DFT results

## (001) Mn8Rh surface (I4/mmm)
r2SCAN results
surface formation energy: 1.7 J m⁻²

## MgCd2Te3 (Imm2)
r2SCAN results
volume: 35 Å³ per atom

## (10-1) Ba8Bi4O3 surface (C2)
r2SCAN+rVV10 results
work function φ: 2.1 eV

## NiAs-type MnSe (P63/mmc)
r2SCAN results
E_form: -0.9 eV atom⁻¹
lab value: MnSe (α, Fm-3m): formation enthalpy = -177.9 kJ/mol (298.15 K, evaluated from high-temperature and solubility data)